First-principles data

1. PbClI in P3m1, sheet, 1 layer: r²SCAN+rVV10 (remark: doubtful) valence band maximum below the vacuum level 6.99 eV
2. tetragonal PbSnSe2(100) surface in P4/nmm, 4.4 Å film: HSE06 valence band maximum below the vacuum level 5.07 eV